Calculated properties

GGA-PBEsol predicts that a Ge_Si center in orthorhombic titanium disilicide (TiSi₂) [Fddd] (axes labelled so that c > b > a) (remark: not checked against measurements) has a formation energy relative to the most stable Ge site in the extreme Ti-rich limit, where a native defect has zero formation energy of 0.00 eV, a formation energy relative to the most stable Ge site in the extreme Si-rich limit, where a native defect has zero formation energy of 0.03 eV and a defect formation energy relative to the lowest-energy Ge site, with chemical potentials halfway between their extremes of 0.00 eV.
PBEsol on r2SCAN geometries predicts that an Al_B center in hexagonal tantalum diboride (TaB₂) [P6/mmm] (remark: not checked against measurements) has an Al impurity formation energy, referenced to bulk Al and bulk B of 4.16 eV.
r²SCAN gives a free-standing 3.13 nm thick (100) film of RuAl [Pm-3m] (21 atomic layers, both faces Al-terminated, 300 K, current along [010], by projection on atomic spheres) a layer-resolved ballistic conductance fraction (layer 7 from the top, Al plane) of 0.4 %, a layer-resolved ballistic conductance fraction (layer 8 from the top, Ru plane) of 10.9 %, a layer-resolved ballistic conductance fraction (layer 9 from the top, Al plane) of 0.4 %, a layer-resolved ballistic conductance fraction (layer 10 from the top, Ru plane) of 10.8 % and a layer-resolved ballistic conductance fraction (layer 11 from the top, Al plane) of 0.4 %.
ωB97M-V//PBE0-D3(BJ) predicts that gaseous PBr2 has a multiplicity (2S + 1) of the ground state of 2.
B2GP-PLYP-D3(BJ)//ωB97X-D3(BJ) predicts that gaseous BCl2(NHMe) (name: dichloro(methylamino)borane) (remark: not checked against measurements; the ion is at best metastable) has a vertical photodetachment energy of the anion of 0.65 eV.
HSE06 ΔSCF on r2SCAN+rVV10 geometries predicts that a surface Hf atom (bonded to 5 O, and to S of the adsorbate; 0.8 Å below the adsorbate-free surface's top heavy atom) beside intact adsorbed EtSH on bare (001) surface of monoclinic HfO₂ (adsorption density 0.95 nm⁻²) (remark: its lab check passed, but had no case like this; the surface is metastable, as it has a lower form; at best metastable, as a reacted form is lower; less sure for a transition metal in a compound) has a Hf 4f7/2 binding energy shift relative to the substrate peak of -0.06 eV.
RPBE on r2SCAN geometries gives Ag hopping between interstitial positions in hexagonal zirconium (Zr) [P6₃/mmc] (remark: not checked against measurements; activation energies built on it missed their lab check) a migration energy along [001] of 0.21 eV and a 3D migration barrier of 0.22 eV.
r²SCAN predicts that an Au_Si center in β-silicon nitride [P6₃/m] has a Q_Bader(Au), q = -2 of 0.55 e and a Q_Bader(Au), q = -3 of 0.18 e.
ωB97X-D3(BJ) gives gaseous Sc(OMe)⁻ (doublet, anion of: methoxoscandium) a zero point energy (ZPE) of 1.094 eV, a smallest harmonic wavenumber of 88 cm⁻¹ and a highest normal-mode frequency (harmonic) of 2985 cm⁻¹.
r2SCAN+rVV10 predicts that a slab model of the cubic ZrO₂ (100) surface (Fm-3m, free-standing, 5 cation layers) (adsorbate-free, no symmetry breaking allowed) (remark: not checked against measurements; keeps its phase only while its symmetry is held) has a layer-averaged cation Bader charge (cation layer 1 from the surface, mean of top and bottom) of 2.60 e, a layer-averaged cation Bader charge (cation layer 2 from the surface, mean of top and bottom) of 2.69 e and a layer-averaged cation Bader charge (cation layer 3 from the surface, mean of top and bottom) of 2.71 e.
scalar-relativistic MP2 gives a pair of neutral Fe and Sb atoms in vacuum (lowest potential curve found, separated-atom asymptote set to zero) (remark: not checked against measurements) an energy relative to the separated atoms at R = 1.5 Å of 17.88 eV, an energy relative to the separated atoms at R = 1.6 Å of 11.89 eV, an energy relative to the separated atoms at R = 1.8 Å of 3.772 eV, an energy relative to the separated atoms at R = 2 Å of 0.492 eV and an energy relative to the separated atoms at R = 2.2 Å of -0.730 eV.
PBE0-D3(BJ) gives gaseous InCl2(acac) (acac: acetylacetonato) an interatomic distance between the central indium atom and the chlorine atom of the ligand of 2.311 Å, an interatomic distance between the central indium atom and the oxygen atom of the ligand of 2.092 Å, an intrinsic atomic orbital (IAO) charge of the central In atom of 1.16 e and a QTAIM atomic charge q(In) at the central atom of 1.81 e.
transition-state theory on ωB97M-V//r2SCAN+rVV10 predicts that the reaction O-H* + O-SiH2Cl* → (O)2SiH2* + HCl (later ligand exchange; following O-H* + SiH2Cl2 → O-SiH2Cl* + HCl; the grafted Si is bonded to one O of the surface) on amorphous InGaZnO₄ with 6.9 OH/nm² (1.16 nm² slab cell) (remark: r2SCAN+rVV10 missed its lab check on barriers; may be largely strain; one patch of a glass that a learned potential made) has a log k (base 10, s⁻¹), 100 °C of 1.7, a log k (base 10, s⁻¹), 200 °C of 3.7, a log k (base 10, s⁻¹), 300 °C of 4.9 and a log k (base 10, s⁻¹), 400 °C of 5.8.
PBEsol on HSE06 geometries predicts that B on Ge's site next to interstitial H in zinc-blende SiGe [F-43m] (an ordered alloy, charge -1, spin 1/2, about C3v symmetry, nucleus: Si with 4 Ge at 2.39 to 2.41 Å, 3.71 Å from the atom with the most spin, mean of 3 alike) (remark: this charge is never the stable one; probably depends on the cell's size; the isotropic part lacks core polarization) has a ²⁹Si a_iso of -24.4 MHz and an axial spin-dipolar term b of the ²⁹Si A-tensor (A∥ = a_iso + 2b) of -0.87 MHz.
HSE gives Cu on Al's site in alpha-AlF3 [R-3c] (with the pure elements as reservoirs) (remark: not checked against measurements) a midgap formation energy of 7.97 eV, a thermodynamically stable charge state at E_F = E_VBM + E_g/2 of -1 e, a defect formation energy at the valence band maximum (q = 0) of 9.26 eV, a defect formation energy at the valence band maximum (q = -1) of 13.23 eV and a defect formation energy at the valence band maximum (q = -2) of 22.57 eV.
PBEsol on rescaled r2SCAN geometries predicts that a pair of C atoms occupying interstitial sites in cubic molybdenum (Mo) [Im3̄m] (108-atom host supercell, solutes separated by 1.48 Å, no host atom adjacent to both, 4 molybdenum atoms around each carbon) (remark: not checked against measurements; the interaction reaches far, so further shells and periodic images may matter) has a binding energy E_b (positive values indicate an attractive interaction) of -1.753 eV.